Computed values

When gaseous SiBr(CH3)3 is calculated with PBE0-D3(BJ), the C–H distance is 1.09 Å, the Si–C distance is 1.86 Å and the Si–Br distance is 2.25 Å.
We ran rev-vdW-DF2 on the reaction TiCl4* → TiCl3* + Cl* on Al-terminated γ-TiAl(110) and found that its length of the breaking Ti-Cl bond in the transition state is 4.13 Å, its transition-state imaginary-mode wavenumber with immobile slab atoms, sign dropped is 43 cm-1, its Q_ads^TS (Bader, net) is -1.87 e and its ZPE correction to the forward barrier is -0.02 eV.
We ran scalar-relativistic PBE0 on the N–V pair (neutral atoms, isolated) (lowest electronic state found, relative to the separated-atom limit) (remark: not checked against measurements) and found that its V(r = 0.8 Å) is 58.62 eV, its V(r = 0.9 Å) is 30.31 eV, its V(r = 1 Å) is 14.69 eV, its V(r = 1.1 Å) is 5.720 eV, its V(r = 1.2 Å) is 0.469 eV and its V(r = 1.3 Å) is -2.492 eV.
We ran LAK + Boltzmann transport with a constant mean free path on AuNa2Sn3 (No. 194) (at the r2SCAN equilibrium geometry) (remark: not checked against measurements) and found that its orbital MR (B ⊥ I, Bλ = 100 T nm, three-axis average) is 7.6 %, its orbital MR (B ⊥ I, Bλ = 1000 T nm, three-axis average) is 150 %, its longitudinal orbital MR (three-axis average, field × mean free path = 100 T nm) is 3.9 % and its longitudinal orbital MR (three-axis average, field × mean free path = 1000 T nm) is 43 %.
When the reaction O-H* + RuCpEt(CO)2 → O-RuEt(CO)2* + CpH (RuCpEt(CO)2 = dicarbonyl(cyclopentadienyl)(ethyl)ruthenium) on Cu2O(100) with 5.6×10¹⁴ cm⁻² bridging OH (copper native oxide model) (supercell area of 1.43 nm²) is calculated with r2SCAN+rVV10 (remark: this method missed its lab check on barriers; a higher saddle may lie on the way), the activation barrier from the adsorbed state is 1.31 eV and the transition-state energy referenced to the reactants at infinite separation is 0.47 eV.
When the reaction MoF6 → MoF5* + F* at a full inhibitor layer of acetic acid (bound by AcOH → C2H3O2* + ½ H2; 5.6 per nm²) on bare TiN(100) slab (supercell area 1.78 nm², p_gas = 10 Pa) is calculated with transition-state theory on optB88-vdW//r2SCAN+rVV10 (remark: not checked against measurements; each molecule is taken to wait as the bound ion; from a constrained structure, not a true saddle; its electronic state is in doubt; the adsorbed precursor is ionized, so this holds only at about one per cell; the inhibitors move aside, over an unknown barrier; the top may be a constrained point on the way into the layer; with estimated vibrations), the Arrhenius activation energy E_a with the adsorbed state as initial state, T = 400 °C is 1.51 eV, the log10 of the first-order rate constant for reaction of the adsorbed species, in s⁻¹, at 400 °C is 0.5 and the log10 of the forward rate per site in s⁻¹ at 400 °C, ignoring the reverse reaction is -0.1.
When the N_O defect in a-In-Zn-O (In/Zn = 1/3) (charge -1, as a nitride ion, with N bonded to Zn at 1.89 Å, Zn at 1.92 Å, Zn at 1.93 Å, Zn at 1.95 Å) is calculated with r²SCAN (remark: a learned potential made the glass; in a larger cell the conduction band may take its electrons), the highest harmonic vibrational frequency of the defect atoms (host fixed) is 666 cm-1 and the AIM charge q(N) of that atom is -1.51 e.
When the gas-phase reaction PtMe2(cod) + NH3 → PtMe(NH2)(cod) + CH4 (cod: 1,5-cyclooctadiene) is calculated with r2SCAN-D4//PBE0-D3(BJ) (remark: not checked against measurements; the barrier from the reactants' complex may be much higher), the enthalpy of activation, ΔH‡, at T = 298 K for a single step, with separated reactants as the zero of enthalpy is 141.3 kJ/mol.
When the reaction SiCl2(g) → SiCl2* (addition to dangling bonds; the Si atom bridges the two sites) at an atom of a step's edge and the lower terrace's nearest (bare C and bare Si) on stepped 4H-SiC(0001) surface with bilayer steps, H-terminated except at the reaction site (surface supercell of 2.62 nm²) is calculated with r2SCAN+rVV10 (remark: this method missed its lab check on barriers; no saddle was found), the E_a from the start of the path is 0.00 eV.
We ran HSE06 on the Pd(Hf) defect in monoclinic hafnium oxide (No. 14) (remark: a charge may not be stable) and found that its zero-phonon line energy E_ZPL for capture of an electron by the defect with charge -1 is 3.22 eV, its E_rel (e⁻ capture at q = -1) is 1.98 eV, its average phonon energy for electron capture in charge state -1 is 45 meV, its classical electron capture barrier ΔE_b (initial charge -1) is 0.20 eV, its photoluminescence peak energy for radiative recombination of a conduction-band electron with the defect in charge state -1 is 1.24 eV and its emission FWHM at 300 K for electron capture in charge state -1 is 0.84 eV.
When the reaction Si-H + HF → Si-F + H2 of one molecule with one Si-H bond in a-Si:H with 10 at.% H (H12Si108 model) (at one 1.49 Å bond picked as typical, with the attacked Si bonded to 2 H and 2 Si, and the leaving H to 1 Si) is calculated with rev-vdW-DF2 on r2SCAN+rVV10 geometries (remark: not checked against measurements; a learned potential made the glass; some cells of the glass have a lower form), the ΔE(free molecule + empty glass → pre-reaction complex) is 0.33 eV.
We ran PBE0-D3(BJ)//ωB97X-D3(BJ) on the gas-phase dissociative electron attachment e⁻ + SiH2Me → SiHMe + H⁻ (remark: not checked against measurements) and found that its reaction threshold energy from thermochemistry at 0 K is 2.38 eV.